Calculated properties

Compound	Symmetry	System	Theory	Remark	Result
BaCdO₂	P3₁21	-	WC	doubtful	directionally averaged hole effective mass (harmonic mean) 4.839 m_e
V₂Ir₃Mg	P4/mmm	fixed V₂Ir₃Al cell	hybrid DFT (HSE06)	-	calculated energy gap 0.00 eV
Pt8Ni2ZnHg	I4/mmm	-	PBEsol+DMFT	-	calculated energy gap 0.00 eV
BaMgAu₂	R3̄m	-	hybrid DFT (HSE06)	-	lowest zone-centre optic mode frequency (negative when imaginary) 64.61 1/cm